Calculated properties

formula; symmetry; case; theory; surface energy γ̄ (mean of top and bottom surfaces) [J m⁻²]; mean tensile surface stress τ (in-plane average) [N/m]
MoRu3; P-6m2; (10-11) surface, ending in Ru over Ru and Mo and, on the other side, ending in Ru over Mo; r²SCAN; 2.99; 4.1
FeRhSb2Ti2; R3m; (10-11) surface plane, Sb-terminated, with Ti and Fe beneath and, on the other side, Rh-terminated, with Ti beneath; r²SCAN; 1.81; 1.4
MgO15V6; Cm; (001) surface plane, terminated by a half layer of O, with VO beneath and, on the other side, terminated by a half layer of O, with 2 O beneath; r²SCAN; 0.56; -0.3
BiO6Sr3; R-3; (11-23) surface plane, Bi-terminated, with O beneath and, on the other side, O-terminated, with 2 O beneath; r²SCAN; 0.53; 0.5